| crystal | symmetry | system | method | electron effective mass [m_e] |
|---|---|---|---|---|
| Sn3S5Se | P3m1 | under biaxial strain of -2.25% in the (0001) plane | PBE+D3(BJ) | 0.36 |